Simulation summary

compound  space group  system  experiment  functional  remark  E_form [eV atom⁻¹]
orthorhombic IrSi  -  -  formation enthalpy = -128 kJ/mol (298 K)  MACE-MPA-0 (machine-learned potential)  -  -0.71
RuFeSrBaO6  #216  (1,1) superlattice  -  RPA@r2SCAN  not the ground state  -2.12
Cu2NaKTe2  #164  -  -  PET-OMAD-S (machine-learned potential)  -  -0.49
Y2Si3Ge3  #38  (1,1) superlattice  -  r2SCAN+SOC  -  -0.40
BiCsTe2  #160  -  -  DFT-HSE06  -  -0.68
Pt5IrW2  #38  -  -  DFT-PBEsol  -  -0.24
ScCuSi  P63/mmc  -  -  SevenNet-0 (machine-learned potential)  -  -0.66
GePoTe  #11  -  -  r2SCAN+rVV10  doubtful: it includes the strain energy of another functional's geometry  0.08
Ti2Al3Pt3  R-3m  1 + 1 superlattice  -  rev-vdW-DF2  -  -0.76
Pt2Ir2W  #83  (1,1) superlattice  -  vdW-DF-C09  doubtful: it includes the strain energy of another functional's geometry  -0.16
AuBaAs  #194  -  -  MACE-MPA-0 (machine-learned potential)  -  -0.93
ZnCo4Hf  #216  -  -  DFT (LDA)  doubtful: it includes the strain energy of another functional's geometry  -0.29
B2AsP  #26  -  -  DFT-r2SCAN  -  -0.28
Ca3MgC  Pm-3m  -  -  LAK  doubtful: it includes the strain energy of another functional's geometry  0.18
MoSi2-type Ti2Zn  I4/mmm  -  -  RPA@r2SCAN  -  -0.17